Computed values

* Zr4Cu3(101) in I4/mmm, No. 139: r²SCAN specific surface energy 1.9 J/m^2
* CaHg2(0001) in P6/mmm, No. 191: r²SCAN specific surface energy 0.7 J/m^2
* Fe3Co4 in I4/mmm, (112) surface: r²SCAN specific surface energy 2.9 J/m^2
* BaAg3Al5(113) in Cmcm, No. 63: r²SCAN specific surface energy 0.9 J/m^2
* CuGa2AsTe2(100) in I-4m2, No. 119: r²SCAN specific surface energy 0.5 J/m^2
* Zr2Fe3Ge in P63/mmc, (11-21) surface: r²SCAN specific surface energy 2.2 J/m^2
* CsAsTe2(111) in P21/c, No. 14: r²SCAN+rVV10 (remark: perhaps lowered by a distortion) specific surface energy 0.2 J/m^2
* HgGa4Sb4Te(30-2) in Cm, No. 8: r²SCAN+rVV10 specific surface energy 0.6 J/m^2
* Y2ZrN3(10-12) in P-3m1, No. 164: PBEsol specific surface energy 1.3 J/m^2
* SrP2 in P21/c, (10-1) surface: r²SCAN+rVV10 specific surface energy 0.8 J/m^2
* Fe7Pt(310) in Im-3m, No. 229: r²SCAN specific surface energy 2.5 J/m^2
* Fe4CoAl2(0001) in R-3m, No. 166: r²SCAN specific surface energy 2.2 J/m^2
* Au5CdAl2(105) in Immm, No. 71: r²SCAN specific surface energy 0.8 J/m^2
* Rb3Se2S in P-62m, (10-12) surface: r²SCAN specific surface energy 0.3 J/m^2
* MgHgSe2(010) in Pmn21, No. 31: r²SCAN specific surface energy 0.2 J/m^2
* WC-type NbN(10-10): r²SCAN specific surface energy 2.9 J/m^2
* ScHfTi2Sb2(001) in I4mm, No. 107: r²SCAN specific surface energy 1.1 J/m^2
* Ag2AsSe3(010) in P-1, No. 2: r²SCAN specific surface energy 0.1 J/m^2
* BiSbTe2S(11-20) in R3m, No. 160: r²SCAN+rVV10 specific surface energy 0.5 J/m^2
* Y2Mo3Ge4 in Pnma, (010) surface: r²SCAN specific surface energy 1.4 J/m^2
* β-CdIn2Se4(101) in I-4, No. 82: r²SCAN+rVV10 (remark: may be polar) specific surface energy 0.6 J/m^2
* Ca3Ga2Ge3O12(110) in Ia-3d, No. 230: r²SCAN specific surface energy 1.6 J/m^2
* ZrSn2O6(11-20) in P-31m, No. 162: r²SCAN specific surface energy 1.4 J/m^2
* K4Hf5O12(20-23) in P-3m1, No. 164: r²SCAN specific surface energy 1.1 J/m^2
* Ta5N6(11-23) in P63/mcm, No. 193: PBEsol specific surface energy 2.4 J/m^2
* Ag3Se4Cl(01-15) in R3m, No. 160: r²SCAN specific surface energy 0.1 J/m^2
* SnIrSe(100) in P21/c, No. 14: r²SCAN specific surface energy 1.1 J/m^2
* CsLiZnS2(001) in I-4m2, No. 119: r²SCAN+rVV10 specific surface energy 0.4 J/m^2
* Co2VAl(110) in Fm-3m, No. 225: r²SCAN specific surface energy 2.7 J/m^2
* Sc5MgIn3(10-10) in P63/mcm, No. 193: r²SCAN specific surface energy 1.2 J/m^2
* CaPdSn2(021) in Cmcm, No. 63: r²SCAN specific surface energy 0.6 J/m^2
* Sr2OsTaO6(11-2) in C2/m, No. 12: r²SCAN specific surface energy 1.4 J/m^2